First-principles data

When O on As's site in zinc-blende GaAs [F-43m] (charge 0, spin 1/2, about C3v symmetry, nucleus: As with 4 Ga at 2.45 to 2.48 Å, 8.33 Å from the atom with the most spin, mean of 6 alike) is calculated with DD-PBE0 on HSE06 geometries (remark: this charge is never the stable one; the isotropic part lacks core polarization), the isotropic ⁷⁵As hyperfine coupling a is 9.59 MHz and the axial ⁷⁵As hyperfine coupling b (A∥ = a + 2b) is 0.85 MHz.
When As on Si's site in β-Si3N4 [P63/m] (charge -2, spin 1/2, about C1 symmetry, nucleus: As with 2 N at 1.88 to 1.91 Å, part of the defect and with the most spin) is calculated with PBEsol on HSE06 geometries (remark: this charge is never the stable one; the isotropic part lacks core polarization; in a test radical the isotropic part was over 25% off the all-electron value), the isotropic ⁷⁵As hyperfine coupling a is 60.1 MHz and the axial ⁷⁵As hyperfine coupling b (A∥ = a + 2b) is 223 MHz.
We ran r2SCAN on HSE06 geometries on an arsenic-for-oxygen substitution (As_O) in monoclinic gallium sesquioxide (charge 0, spin 1/2, on the O site with 3 Ga at a mean 1.91 Å, about Cs symmetry, nucleus: As with 3 Ga at 2.26 to 2.34 Å, part of the defect and with the most spin) (remark: this charge is never the stable one; the isotropic part lacks core polarization; in a test radical the isotropic part was over 25% off the all-electron value) and found that its isotropic ⁷⁵As hyperfine coupling a is 255 MHz and its axial ⁷⁵As hyperfine coupling b (A∥ = a + 2b) is 226 MHz.
We ran HSE06 on As on Si's site next to As on Si's site in alpha-quartz SiO2 [P3221] (charge +1, spin 1/2, about C1 symmetry, nucleus: As with 4 O at 1.68 Å, part of the defect, 3.15 Å from the atom with the most spin) (remark: this charge is never the stable one; the isotropic part lacks core polarization; in a test radical the isotropic part was over 25% off the all-electron value) and found that its isotropic ⁷⁵As hyperfine coupling a is -13.7 MHz and its axial ⁷⁵As hyperfine coupling b (A∥ = a + 2b) is 4.35 MHz.
We ran PBEsol on HSE06 geometries on an arsenic-for-zinc substitution (As_Zn) in zinc monoxide (charge +2, spin 1/2, about C3v symmetry, nucleus: As with 4 O at 1.79 to 1.86 Å, part of the defect and with the most spin) (remark: this charge is never the stable one; the isotropic part lacks core polarization; in a test radical the isotropic part was over 25% off the all-electron value) and found that its isotropic ⁷⁵As hyperfine coupling a is 3581 MHz and its axial ⁷⁵As hyperfine coupling b (A∥ = a + 2b) is 11.9 MHz.
We ran HSE06 on an arsenic-for-zirconium substitution (As_Zr) in monoclinic zirconium(IV) oxide (charge -2, spin 1/2, about C1 symmetry, nucleus: As with 2 O at 1.84 to 1.85 Å, part of the defect and with the most spin) (remark: this charge is never the stable one; the isotropic part lacks core polarization; in a test radical the isotropic part was over 25% off the all-electron value) and found that its isotropic ⁷⁵As hyperfine coupling a is -125 MHz and its axial ⁷⁵As hyperfine coupling b (A∥ = a + 2b) is 284 MHz.
When As on Hf's site in monoclinic HfO2 [P21/c] (charge 0, spin 1/2, about C1 symmetry, nucleus: As with 3 O at 1.79 to 1.81 Å, part of the defect and with the most spin) is calculated with DD-PBE0 on HSE06 geometries (remark: this charge is never the stable one; the isotropic part lacks core polarization), the isotropic ⁷⁵As hyperfine coupling a is 5003 MHz and the axial ⁷⁵As hyperfine coupling b (A∥ = a + 2b) is 85.5 MHz.
We ran DD-PBE0 on HSE06 geometries on an arsenic–vacancy defect pair (As_N–V_N) in gallium mononitride (charge 0, spin 1/2, about Cs symmetry, nucleus: As with 4 Ga at 2.27 to 2.31 Å, part of the defect, 3.56 Å from the atom with the most spin) (remark: the isotropic part lacks core polarization) and found that its isotropic ⁷⁵As hyperfine coupling a is -18.8 MHz and its axial ⁷⁵As hyperfine coupling b (A∥ = a + 2b) is -1.46 MHz.
When an arsenic–fluorine defect pair (As_Si–F_i) in elemental silicon (charge +1, spin 1/2, about Cs symmetry, nucleus: As with 4 Si at 2.39 to 2.42 Å, part of the defect, 2.4 Å from the atom with the most spin) is calculated with r2SCAN on HSE06 geometries (remark: this charge is never the stable one; probably depends on the cell's size; the isotropic part lacks core polarization; in a test radical the isotropic part was over 25% off the all-electron value), the isotropic ⁷⁵As hyperfine coupling a is 456 MHz and the axial ⁷⁵As hyperfine coupling b (A∥ = a + 2b) is 8.33 MHz.